1. zinc-blende SiGe, under uniaxial strain of +1% in the [001] direction: r2SCAN meta-GGA mean atomic volume 21.4 Å³ per atom
2. monoclinic Cu2HgSnSSe3 (No. 8), under uniaxial strain of -1.5% in the [001] direction, other dimensions fixed: r2SCANh theoretical Eg (direct) 0.380 eV
3. Ge2Bi2Se5, 2D form, biaxially strained in plane by -0.5%: DFT (PBEsol) me* 0.11 m₀
4. cubic Pd7Cd (No. 225), +2.4% isotropic strain within the (110) plane: GFN1-xTB (tight binding) mean atomic volume 16.3 Å³ per atom